Ta₂Pd₃Se₈ (Pbam), Ta vacancy (V_Ta) / r2SCAN with HSE06 band edges / number of unpaired electrons (q = +1) 0.00 / number of unpaired electrons (q = 0) 1 / number of unpaired electrons (q = -1) 0.00
PdB₂O₄ (I4̄2d), H interstitial defect (Hᵢ) / r2SCAN with HSE06 band edges / number of unpaired electrons (q = +1) 0.00 / number of unpaired electrons (q = 0) 1
AgCu₂TaSe₄ (P4̄2m), Sr substitutional on Ag (Sr_Ag) / r2SCAN+rVV10 with HSE06 band edges / number of unpaired electrons (q = +1) 0.00 / number of unpaired electrons (q = 0) 1
SrCaTi₂O₆ (Pmc2₁), Ti vacancy (V_Ti) / r2SCAN with HSE06 band edges / number of unpaired electrons (q = +2) 0.00 / number of unpaired electrons (q = +1) 1 / number of unpaired electrons (q = 0) 0.00 / number of unpaired electrons (q = -4) 0.00
Ba₂LaNbO₆ (C2/m), La-on-Nb antisite (La_Nb) / r2SCAN with HSE06 band edges (remark: further charges may be stable) / number of unpaired electrons (q = -1) 1 / number of unpaired electrons (q = -2) 0.00
Si₂SeS₃ (Cm), N substitutional on S (N_S), at (0.62, 0, 0.32), Wyckoff 2a / r2SCAN+rVV10 with HSE06 band edges (remark: further charges may be stable) / number of unpaired electrons (q = 0) 1 / number of unpaired electrons (q = -1) 0.00
FeSi₄As₄ (P1), Fe vacancy (V_Fe) / r2SCAN with HSE06 band edges / number of unpaired electrons (q = 0) 0.00 / number of unpaired electrons (q = -1) 1 / number of unpaired electrons (q = -2) 0.00
dolomite-type BaTi(BO₃)₂ (R3̄), H interstitial defect (Hᵢ) / r2SCAN with HSE06 band edges (remark: The perfect crystal gains by a distortion that a defect or a carrier set off in another calculation, so it is probably unstable at 0 K, and these numbers are for the undistorted form) / number of unpaired electrons (q = +1) 0.00 / number of unpaired electrons (q = 0) 1 / number of unpaired electrons (q = -1) 0.00
Hf₂ON₂ (P1), Hf interstitial (Hfᵢ) / r2SCAN with HSE06 band edges (remark: further charges may be stable) / number of unpaired electrons (q = +4) 0.00 / number of unpaired electrons (q = +3) 1 / number of unpaired electrons (q = +2) 0.00 / number of unpaired electrons (q = +1) 1 / number of unpaired electrons (q = -2) 0.00
Ca₆HfO₈ (Fm3̄m), O vacancy (V_O), at (0.22, 0, 0) on a 24e lattice site / r2SCAN with HSE06 band edges (remark: further charges may be stable) / number of unpaired electrons (q = +2) 0.00 / number of unpaired electrons (q = +1) 1 / number of unpaired electrons (q = 0) 0.00
orthorhombic Lu₂Mo₃O₁₂, Ce substitutional on Lu (Ce_Lu) / r2SCAN with HSE06 band edges / number of unpaired electrons (q = +1) 0.00 / number of unpaired electrons (q = 0) 1
N-wollastonite (YSiO₂N) (C2/c), C substitutional on O (C_O), Wyckoff position 8f (0.16, 0.48, 0.7) / r2SCAN with HSE06 band edges (remark: By its imaginary polar vibration the perfect crystal would distort at 0 K, and these numbers are for the undistorted form) / number of unpaired electrons (q = -2) 0.00
CaSiN2 (Pbca), La on Ca's site, site 8c at 0.15 0.23 0.19 / r2SCAN with HSE06 band edges (remark: further charges may be stable) / number of unpaired electrons (q = +1) 0.00 / number of unpaired electrons (q = 0) 1
Hf₃ZrO₈ (I4̄2m), Hf vacancy (V_Hf), Wyckoff 4d, x = 0, y = 0.5, z = 0.25 / r2SCAN with HSE06 band edges (remark: further charges may be stable; From another starting structure this defect rearranged the whole cell, so a lower form exists, its energies are upper limits, and its levels may be wrong) / number of unpaired electrons (q = +2) 0.00 / number of unpaired electrons (q = +1) 1 / number of unpaired electrons (q = -4) 0.00
SbO(AsO4) (P212121), O vacancy, site 4a at 0.19 0.02 0.81 / r2SCAN with HSE06 band edges / number of unpaired electrons (q = +2) 0.00 / number of unpaired electrons (q = 0) 0.00 / number of unpaired electrons (q = -1) 1
HgZn₂S₃ (Fdd2), N substitutional on S (N_S), Wyckoff 16b, (x, y, z) = (0.0, 0.26, 0.13) / r2SCAN with HSE06 band edges / number of unpaired electrons (q = +2) 1 / number of unpaired electrons (q = +1) 0.00 / number of unpaired electrons (q = -1) 0.00
CaIn₂S₄ (Cccm), Li substitutional on Ca (Li_Ca) / r2SCAN with HSE06 band edges (remark: further charges may be stable) / number of unpaired electrons (q = 0) 1 / number of unpaired electrons (q = -1) 0.00
2H delafossite AgAlO₂, Be substitutional on Al (Be_Al) / r2SCAN with HSE06 band edges (remark: further charges may be stable) / number of unpaired electrons (q = 0) 1 / number of unpaired electrons (q = -1) 0.00
alpha-Mg₂SiO₄, Mg interstitial (Mgᵢ) / r2SCAN with HSE06 band edges (remark: further charges may be stable) / number of unpaired electrons (q = +2) 0.00 / number of unpaired electrons (q = +1) 1 / number of unpaired electrons (q = 0) 0.00
MgS (R3m), Fe substitutional on Mg (Fe_Mg), at (0, 0, 0), Wyckoff 3a / r2SCAN with HSE06 band edges / number of unpaired electrons (q = +1) 5 / number of unpaired electrons (q = 0) 4 / number of unpaired electrons (q = -1) 3
double perovskite La₂MgPtO₆, Ca substitutional on La (Ca_La) / r2SCAN with HSE06 band edges (remark: further charges may be stable) / number of unpaired electrons (q = 0) 1 / number of unpaired electrons (q = -1) 0.00
BaGeTeO₆ (P6̄c2), Sb substitutional on Te (Sb_Te) / r2SCAN with HSE06 band edges (remark: further charges may be stable) / number of unpaired electrons (q = 0) 1 / number of unpaired electrons (q = -1) 0.00
Ca₄P₆O₁₉ (P1̄), La substitutional on Ca (La_Ca), site multiplicity 2, Wyckoff letter i, coordinates 0.19, 0.01, 0.63 / r2SCAN with HSE06 band edges / number of unpaired electrons (q = +1) 0.00 / number of unpaired electrons (q = -1) 0.00 / number of unpaired electrons (q = -2) 1 / number of unpaired electrons (q = -3) 0.00
Y3Ga5O12 (Ia-3d), N on O's site / r2SCAN with HSE06 band edges (remark: further charges may be stable) / number of unpaired electrons (q = +3) 2 / number of unpaired electrons (q = +2) 1 / number of unpaired electrons (q = 0) 1 / number of unpaired electrons (q = -1) 0.00
alpha-GeTe, Mn substitutional on Ge (Mn_Ge) / r2SCAN+rVV10 with HSE06 band edges / number of unpaired electrons (q = 0) 5
Zn₃P₂S₈ (P4̄n2), As substitutional on S (As_S), site multiplicity 8, Wyckoff letter i, coordinates 0.02, 0.75, 0.86 / r2SCAN with HSE06 band edges / number of unpaired electrons (q = +2) 1 / number of unpaired electrons (q = +1) 0.00 / number of unpaired electrons (q = 0) 1 / number of unpaired electrons (q = -1) 0.00
orthorhombic perovskite ScAlO₃, Cr substitutional on Sc (Cr_Sc) / r2SCAN with HSE06 band edges / number of unpaired electrons (q = +3) 0.00 / number of unpaired electrons (q = +2) 1 / number of unpaired electrons (q = +1) 2 / number of unpaired electrons (q = 0) 3 / number of unpaired electrons (q = -1) 4 / number of unpaired electrons (q = -2) 5
bismoclite (BiOCl), vanadium substitutional on Bi / r2SCAN+rVV10 with HSE06 band edges / number of unpaired electrons (q = +2) 0.00 / number of unpaired electrons (q = +1) 1 / number of unpaired electrons (q = 0) 2 / number of unpaired electrons (q = -1) 3
MgBeSe₂ (I4̄2d), Li substitutional on Be (Li_Be) / r2SCAN with HSE06 band edges (remark: further charges may be stable) / number of unpaired electrons (q = 0) 1 / number of unpaired electrons (q = -1) 0.00
Y₄Ti₃GeO₁₄ (R3̄m), Ge vacancy (V_Ge) / r2SCAN with HSE06 band edges / number of unpaired electrons (q = +4) 0.00 / number of unpaired electrons (q = +2) 0.00 / number of unpaired electrons (q = +1) 1 / number of unpaired electrons (q = 0) 0.00 / number of unpaired electrons (q = -4) 0.00
LiNbO3-type ZnGeO3 (R3c), Al on Ge's site / r2SCAN with HSE06 band edges (remark: further charges may be stable) / number of unpaired electrons (q = 0) 1 / number of unpaired electrons (q = -1) 0.00
CaTe₂O₅ (P2₁/c), Ca interstitial (Caᵢ) / r2SCAN with HSE06 band edges / number of unpaired electrons (q = +2) 0.00 / number of unpaired electrons (q = +1) 1 / number of unpaired electrons (q = 0) 0.00